aqueous [VO(C6H7O7)(OH)(H2O)]⁺, distorted octahedral, singlet, ligand bound by 1 alcohol O and 2 carboxyl O, protonated at carboxyl O ×3; ligand, in any protonation state: citrate | B3LYP-D4/C-PCM with no outer waters | harmonic frequency of the highest-energy normal mode 3790 cm⁻¹
rhombohedral lanthanum aluminum oxide (R-3c), tin replacing lanthanum (Sn_La) | HSE06 hybrid DFT (remark: r2SCAN misplaces the host's 4f levels; the host's gap may be too narrow; this method missed its lab check) | (+/-) thermodynamic transition level above the valence band edge 2.39 eV | (+/-) thermodynamic transition level below the conduction band edge 3.02 eV
fluorinated wurtzite ZnO(0001), with 5.6 bridging F per nm², etch step *ZnF2 + *O + HF(g) + H2O(g) → *ZnF2-F + *O-H + H2O(g) (HF splitting its H-F bond over ZnF2 and O, with H2O as the proton's relay), A = 1.08 nm² per surface cell | HSE06-D3(BJ)//r²SCAN+rVV10 (remark: not checked against measurements; the polar slab has an unscreened field) | coadsorption energy of the two molecules before reaction (negative = bound) -2.03 eV | E_rxn at the best site found, isolated reactants to isolated products -0.83 eV
individual Hf atom on a free-standing graphene membrane with one C vacancy, its 3 undercoordinated neighbours replaced by N | RPBE on r²SCAN+rVV10 geometries (remark: not checked against measurements; assumes that the spin changes freely; leaving the opening costs more) | energy barrier for passing through the monolayer from the landing site 1.55 eV